First-principles data

HI adsorbed on Ru(0001) precovered with 0.6 cymene per nm², 1.59 nm² cell, cymene: p-cymene
functional: optB88-vdW//rev-vdW-DF2
remark: the same calculation in rev-vdW-DF2 missed its lab check on clean surfaces; an adsorbed state may be short-lived
adsorption energy (negative if bound): -0.78 eV

wurtzite ZnO [P63mc], Pd on Zn's site, charge -1, spin 1/2, about Cs symmetry, nucleus: O with 4 Zn at 1.96 to 1.99 Å, 3.25 Å from the atom with the most spin
functional: r²SCAN on HSE06 geometries
remark: in a test radical the isotropic part was over 25% off the all-electron value
isotropic ¹⁷O hyperfine coupling a: -3.75 MHz
axial ¹⁷O hyperfine coupling b (A∥ = a + 2b): -1.15 MHz

*SiCl2I2 → *SiCl2I + *I on the Co/Si-terminated CoSi2(110) facet
functional: r²SCAN+rVV10//rev-vdW-DF2
remark: the same calculation in rev-vdW-DF2 missed its lab check
activation barrier from the adsorbed reactant: 0.37 eV
energy of the transition state relative to the gas-phase reactant: -0.70 eV

In–N bond cleavage in InF2(H2O)-NHIn(OH)2(H2O) (a cluster model of InN) by HF in aqueous solution, 3 additional explicit H₂O, etchant at 1 mol L⁻¹, path starting with binding of the new group at the metal center
functional: LC-ωPBE-D3(BJ)/SMD//B3LYP-D4
remark: this method missed its lab check; the change with temperature is unreliable; the metal has fewer neighbors than in many solids, so may react far more easily than its film; the metal may hold too few waters; ωB97M-V's barriers on metals are below measured ones; forms with a further bridge, which can be much lower, were left out
log10 of the Eyring rate per bond in s⁻¹ (80 °C, 1 mol/L of etchant): 1.1

*CH3CCHC → *CH2CCHC + *H on the Al/Ru-terminated RuAl(110) facet
functional: RPBE//rev-vdW-DF2
remark: not checked against measurements
reaction energy (each species adsorbed separately): -0.09 eV

hexagonal gallium nitride, cadmium-vacancy pair (Cd_Ga–Vac_Ga), spin magnetic moments of 2 and 1 μB in charge states -2 and -3, respectively
functional: DD-r²SCAN + one-dimensional multiphonon theory with HSE06 coupling
remark: the pair isn't bound at some charges; such values missed their lab check badly, and real capture can be far faster
direct multiphonon capture cross-section at 300 K (electron capture at charge -2): 5.6e-22 cm²

amorphous oxide of Ga and Zn in the atomic ratio 2:1, Zn atom (bonded to 4 O at 1.88 to 2.09 Å), quenched sample no. 8, free of defects
functional: r²SCAN with semicore states
remark: such values missed their lab check; a learned potential made the glass
quadrupole coupling C_Q of ⁶⁷Zn: 23.0 MHz

aqueous cleavage of the Si-O bond of SiF-O at a corner of the cube Si8O12, whose other corners bear H (a cluster model of SiO2) by HF, with 3 extra explicit water molecules and 1 M etchant, via an associative route
functional: B3LYP-D4/C-PCM
remark: this method missed its lab check
Gibbs energy rise at 25 °C (between the two points that set ωB97M-V's barrier): 64.1 kJ/mol

the aqueous cleavage of the Ge-Ge bond of Ge(GeH3)2(OH)-GeH3 (a cluster model of germanium) by NH2O⁻, 3 further explicit waters, etchant at 1 mol/L, an alternative to the lowest path found, associative path
functional: r²SCAN-D4/SMD//B3LYP-D4
remark: this method missed its lab check; ωB97M-V's barriers for Ge and SiGe are far above those from measured etch rates
Gibbs energy barrier at 25 °C (largest rise from the reactants or any minimum reached first): 73.2 kJ/mol

P21/c monoclinic phase of Hf0.25Zr0.75O2 with Sr dopants at 3.12% of cation sites and charge-neutralizing O vacancies at 1.56% of sites, zero stress, one Zr24Hf7SrO63 special quasirandom structure (SQS)
functional: HSE06 on r²SCAN+rVV10 geometries
remark: not checked against measurements
energy relative to the polar Pca21 phase: -51.5 meV per formula unit

Al (aluminum) [Fm-3m], migration of the iodine interstitial, in its equilibrium configuration I kicks out a host Al atom and occupies its site
functional: r²SCAN + harmonic transition-state theory
remark: not checked against measurements; the small cell strains the interstitial, raising its energy; the small cell strains the saddle, raising its energy; one saddle of the network is mostly a move of host atoms, with an assumed prefactor; a lower path may have been missed; most of the impurity would be trapped at vacancies, so a measured diffusivity would be lower; reaching this path from the most stable site may cost more
log10 of the diffusivity in m²/s (100 °C): -20.5
log10 of the diffusivity in m²/s (400 °C): -14.9
log10 of the diffusivity in m²/s (800 °C): -12.4
activation energy of diffusion (Arrhenius slope at 400 °C): 0.92 eV
log10 of the diffusion prefactor D0 in m²/s (400 °C): -8.1

gas-phase ligand exchange Ir(hfac)(CO)2 + AlCl3 → IrCl(CO)2 + Al(hfac)Cl2, hfac: hexafluoroacetylacetonate
functional: r²SCAN-D4//ωB97X-D3(BJ)
remark: not checked against measurements
reaction enthalpy at 298 K: -26.5 kJ/mol